Compound  Case  Method  Remark  Log10 of the equilibrium fractional coverage by the intact molecule, ignoring reactions (250 °C)
OH-terminated amorphous SiO₂ (4.1 OH nm⁻²)  ethanol adsorbed, 1.45 nm² periodic slab, gas held at 10 Pa  transition-state theory on ωB97M-V//r²SCAN+rVV10  not checked against measurements; one patch of a glass that a learned potential made; the slab has a lower form  -4.2